Calculated properties

Task: estimate the vdW-DF2 result for β-pyrochlore CsOs$_2$O$_6$.
Answer: Os spin moment 0.00 μ_B